First-principles data

With PBEsol ΔSCF on r²SCAN+rVV10 geometries, we obtain for an S atom (bonded to H and C, and to Hf of the surface; donating an H bond to O) of intact adsorbed EtSH on bare ($\bar{1}$11) surface of monoclinic HfO$_{2}$ (surface concentration Γ = 0.76 nm⁻²) (remark: its lab check passed, but had no case like this; at best metastable, as a reacted form is lower) a binding energy E$_{b}$ of the sulfur 2p3/2 level with respect to the vacuum level of the surface without adsorbates (calibrated to one measured line) of 168.39 eV.
Calculations on an S atom (in a molecule with no bond to the surface; bonded to H and C; accepting 2 H bonds from O) of intact adsorbed HexSH on a-SiO$_{2}$ functionalized with OH at 4.1 groups/nm² (surface concentration Γ = 0.69 nm⁻²) with r²SCAN ΔSCF on r²SCAN+rVV10 geometries (remark: its lab check passed, but had no case like this; one small patch, and a learned potential made the glass; the surface is metastable, as it has a lower form) yield a binding energy E$_{b}$ of the sulfur 2p3/2 level with respect to the vacuum level of the surface without adsorbates (calibrated to one measured line) of 169.17 eV.